Calculated properties

Calculations on B-niobium pentoxide (#15) with GGA-PBEsol yield a shortest O–neighbor distance in the first coordination shell of 1.804 Å and a distance from oxygen to the furthest atom in its first coordination sphere of 2.198 Å.
With GGA-PBEsol, we obtain for GaO$_{3}$Sc (#12) a shortest O–neighbor distance in the first coordination shell of 1.837 Å and a distance from oxygen to the furthest atom in its first coordination sphere of 2.086 Å.
With DFT-LDA, we obtain for WTi3O8 (Cm) a shortest O–neighbor distance in the first coordination shell of 1.872 Å and a distance from oxygen to the furthest atom in its first coordination sphere of 2.121 Å.
Calculations on CdSn5O6 (Cm) with PBE+D3(BJ) yield a shortest O–neighbor distance in the first coordination shell of 2.152 Å and a distance from oxygen to the furthest atom in its first coordination sphere of 2.336 Å.
Calculations on O$_{4}$Pb$_{3}$Sn (#6) with rev-vdW-DF2 yield a shortest O–neighbor distance in the first coordination shell of 2.107 Å and a distance from oxygen to the furthest atom in its first coordination sphere of 2.479 Å.
With GGA-PBEsol, we obtain for K$_{3}$Nb$_{2}$O$_{9}$Ta (#8) a shortest O–neighbor distance in the first coordination shell of 1.896 Å and a distance from oxygen to the furthest atom in its first coordination sphere of 2.114 Å.
With r²SCAN+D3(BJ), we obtain for MgO$_{6}$Sn$_{5}$ (#8) a shortest O–neighbor distance in the first coordination shell of 1.988 Å and a distance from oxygen to the furthest atom in its first coordination sphere of 2.241 Å.
With GGA-PBE, we obtain for gamma-tungsten trioxide a shortest O–neighbor distance in the first coordination shell of 1.786 Å and a distance from oxygen to the furthest atom in its first coordination sphere of 1.930 Å.